Computed values

We ran r2SCAN on a neutral Ta-on-Pt antisite defect (Ta(Pt)) in Ta4Pt (I4/m) (tantalum-rich, 25 atoms/cell) and found that its defect formation energy is -0.21 eV.

We ran PBEsol on a neutral Ti vacancy (V(Ti)) (site 2 of 2) in Ti3Sb (I4/mmm) (titanium-rich, 36 atoms/cell) and found that its defect formation energy is 1.61 eV.

When a neutral Fr interstitial in Fr2WF6 (Fm-3m) (36-atom cell, from the pure elements) is calculated with PET-MAD-S 1.6 (machine-learned potential), the defect formation energy is 0.54 eV.

We ran HSE06 on a neutral Zn vacancy (6-fold site) in SrZn2In (R3m) (32-atom cell, from the pure elements) (remark: doubtful: it includes the strain energy of another functional's geometry) and found that its defect formation energy is 0.82 eV.

When a neutral F vacancy in CsNaPbF6 (P312) (27-atom cell, from the pure elements) is calculated with AM05 (remark: doubtful: it includes the strain energy of another functional's geometry), the defect formation energy is 2.79 eV.

When a neutral vanadium vacancy (Vac(V)) (site 3 of 7) in V13Pd3 (Amm2) (palladium-rich, 32 atoms/cell) is calculated with HSE06 (remark: doubtful: it includes the strain energy of another functional's geometry), the defect formation energy is 3.06 eV.

When a neutral Si vacancy (site 2 of 3) in NbTi2Si3C6 (P3m1) (48-atom cell, from the pure elements) is calculated with PBEsol, the defect formation energy is 4.96 eV.

When the neutral H interstitial (H(i)) in Sc2PdGa3 (P6_3/mmc) (36-atom supercell, elemental reference states) is calculated with PET-OMAD-S (machine-learned potential), the defect formation energy is 0.21 eV.

We ran r²SCAN+D3(BJ)-ATM+SOC on a neutral Au-on-Pt antisite defect (Au(Pt)) (site 2 of 3) in Mg2Pt5Au (Pbam) (32-atom supercell, elemental reference states) (remark: doubtful: it includes the strain energy of another functional's geometry) and found that its defect formation energy is 0.12 eV.

When a neutral Ga-on-In antisite defect (Ga(In)) (next to 1 In and 3 Se) in In2GaSe3 (C2/m) (36-atom supercell, elemental reference states) is calculated with PET-OMat-S+D3(BJ) (machine-learned potential), the defect formation energy is -0.06 eV.

When a neutral Ga vacancy (next to 5 Ga) in BaIrGa6 (P4/mmm) (32-atom cell, from the pure elements) is calculated with BEEF-vdW (remark: doubtful: it includes the strain energy of another functional's geometry), the defect formation energy is 0.99 eV.

We ran optB88-vdW on a neutral Zr-on-Ir antisite defect (Zr(Ir)) in ZrNbMoIr (F-43m) (32-atom supercell, elemental reference states) (remark: doubtful: it includes the strain energy of another functional's geometry) and found that its defect formation energy is 2.29 eV.

We ran PBEsol on neutral interstitial C (C(i)) in MgLa2CoC (P4/mmm) (30-atom supercell, elemental reference states) and found that its defect formation energy is -0.06 eV.

When a neutral Cu-on-Ni antisite defect (Cu(Ni)) in Y2Ni2Cu3 (C2/m) (28-atom supercell, elemental reference states) is calculated with HSE06 (remark: doubtful: it includes the strain energy of another functional's geometry), the defect formation energy is 0.18 eV.

We ran MS-B86bl on the neutral Cu interstitial (Cu(i)) in ScGeSbTe4 (Cm) (42-atom supercell, elemental reference states) (remark: doubtful: it includes the strain energy of another functional's geometry) and found that its defect formation energy is 0.01 eV.

When a neutral N vacancy (site 5 of 7) in Sc4Al3N7 (Cm) (42-atom cell, from the pure elements) is calculated with r2SCAN, the defect formation energy is 4.24 eV.

We ran r²SCAN+rVV10 on a neutral Ti-on-Ag antisite defect (Ti(Ag)) (site 2 of 2) in K2Ag2TiSe4 (C222) (36-atom supercell, elemental reference states) (remark: doubtful: it includes the strain energy of another functional's geometry) and found that its defect formation energy is -0.89 eV.

We ran PET-OMat-S (machine-learned potential) on a neutral Cu-on-Sn antisite defect (Cu(Sn)) (site 2 of 2) in Pd12CuSn3 (P4/mmm) (32-atom supercell, elemental reference states) and found that its defect formation energy is 1.90 eV.

We ran r2SCAN on a neutral Al-on-La antisite defect (Al(La)) in MgLaCoAl2 (P4/mmm) (30-atom supercell, elemental reference states) and found that its defect formation energy is 2.69 eV.

We ran AM05 on a neutral Ga-on-Sb antisite defect (Ga(Sb)) (site 1 of 2) in Ga7As5Sb2 (P1) (28-atom supercell, elemental reference states) (remark: doubtful: it includes the strain energy of another functional's geometry) and found that its defect formation energy is 1.16 eV.

When a neutral Nb-on-W antisite defect (Nb(W)) (next to 1 Mo, 4 Nb, 3 Ta and 6 W) in ordered Ta0.25Nb0.75W0.75Mo0.25 (R3m) (32-atom supercell, elemental reference states) is calculated with PBEsol, the defect formation energy is 0.11 eV.

When a neutral Ni vacancy (V(Ni)) in Fe3NiSi4 (R3) (32-atom supercell, elemental reference states) is calculated with MACE-MPA-0 (machine-learned potential), the defect formation energy is 1.43 eV.

When a neutral Cd vacancy (V(Cd)) (site 3 of 4) in Cd4Zn2S3Te3 (P1) (24-atom supercell, elemental reference states) is calculated with rMS-RPBEl (remark: doubtful: it includes the strain energy of another functional's geometry), the defect formation energy is 2.51 eV.

We ran MACE-MPA-0 (machine-learned potential) on a neutral Se vacancy (V(Se)) (site 2 of 3) in Tl2SiSe3 (P-1) (36-atom supercell, elemental reference states) and found that its defect formation energy is 1.84 eV.

We ran HSE06 on neutral interstitial Cu (Cu(i)) in PtAu2Cu4 (I4/mmm) (28-atom supercell, elemental reference states) (remark: doubtful: it includes the strain energy of another functional's geometry) and found that its defect formation energy is -0.43 eV.

When a neutral Se vacancy (V(Se)) (site 2 of 5) in ordered Sn0.75Ge0.25S0.75Se1.25 (P3m1) (48-atom supercell, elemental reference states) is calculated with HSE06 (remark: doubtful: it includes the strain energy of another functional's geometry), the defect formation energy is 1.33 eV.

When a neutral As vacancy (V(As)) in ZnMnAsO (P4/nmm) (32-atom supercell, elemental reference states) is calculated with r²SCAN+rVV10 (remark: doubtful: it includes the strain energy of another functional's geometry), the defect formation energy is 1.03 eV.

When a neutral Nb vacancy (V(Nb)) (site 6 of 6) in ordered NbAs0.25P0.75 (Pmm2) (32-atom supercell, elemental reference states) is calculated with HSE06 (remark: doubtful: it includes the strain energy of another functional's geometry), the defect formation energy is 5.14 eV.

When a neutral Y vacancy (V(Y)) in YRh2Sn (P6_3/mmc) (32-atom supercell, elemental reference states) is calculated with PET-OMAD-S (machine-learned potential), the defect formation energy is 4.62 eV.

We ran r2SCAN on a neutral B vacancy (V(B)) in SrRh2B2N (I4/mmm) (30-atom supercell, elemental reference states) and found that its defect formation energy is 4.18 eV.

When a neutral Si-on-Fe antisite defect (Si(Fe)) in CaFeNiSi2 (I-4m2) (45-atom supercell, elemental reference states) is calculated with LDA (remark: doubtful: it includes the strain energy of another functional's geometry), the defect formation energy is 0.59 eV.

When a neutral P-on-In antisite defect (P(In)) in ordered In0.25Ga0.25Al0.5P (P222_1) (32-atom supercell, elemental reference states) is calculated with PET-OMat-S (machine-learned potential), the defect formation energy is 2.06 eV.